[PET-OMat-S (machine-learned potential)] Mn3PtAu2Sb3 [#156] (remark: without LO-TO splitting): highest optical phonon frequency at Γ = 174 cm⁻¹
[DFT-LDA] YScN2 [#123] (remark: without LO-TO splitting): highest optical phonon frequency at Γ = 537 cm⁻¹
[rVV10] ScGe2SbSe5 [#156] (remark: without LO-TO splitting): highest optical phonon frequency at Γ = 249 cm⁻¹
[DFT (PBEsol)] CaPbTi2O6 [#25] (remark: without LO-TO splitting): highest optical phonon frequency at Γ = 746 cm⁻¹
[Stillinger-Weber (force field)] Zn3SSe2 [#119], -2% [001] uniaxial strain (remark: without LO-TO splitting): highest optical phonon frequency at Γ = 437 cm⁻¹
[MACE-MPA-0 (machine-learned potential)] Bi2Te2Se, two-dimensional crystal, both in-plane lattice constants changed by +1.6% (remark: without LO-TO splitting): highest optical phonon frequency at Γ = 184 cm⁻¹
[DFT (PBE)] Mg2AsBr [R3m], at 2 GPa (remark: without LO-TO splitting): highest optical phonon frequency at Γ = 342 cm⁻¹
[DFT (PBE)] InGaN2 [#156] (remark: without LO-TO splitting): highest optical phonon frequency at Γ = 619 cm⁻¹